Calculated properties

## SiH₂I₂(ads) → SiH₂I(ads) + I(ads) on Mo₃Si(110) (Si termination, O precoverage 17.0 nm⁻²), cell cross-section 1.35 nm^2
r2SCAN+rVV10//rev-vdW-DF2 results
remark: the same calculation in rev-vdW-DF2 missed its lab check on clean surfaces' barriers; the layer has a lower arrangement that the search missed; the surface itself rearranges; counts from the reactant's rearranged layer; the top may be too high, as its layer is in a higher form than the reactant's; the search may have missed a lower arrangement of the layer; may include a further rebuilding of the surface; any barrier to entering the layer is left out; only an estimate, as no saddle converged
energy of the activated complex relative to the reactant in the gas phase: -0.36 eV

## amorphous Ga-Zn oxide (Ga:Zn = 1:5), Ga atom (bonded to 4 O; 3.08 Å from the defect) at an O vacancy (charge +2; the missing O was bonded to 1 Ga and 3 Zn; nearest metals Zn at 2.2 Å, Zn at 2.4 Å, Zn at 2.8 Å, Ga at 2.9 Å and Ga at 3.1 Å)
HSE06 on r2SCAN geometries results
remark: such values missed their lab check; a learned potential made the glass; includes a lasting rearrangement of the glass
⁷¹Ga NMR quadrupolar coupling parameter C_Q: 23.2 MHz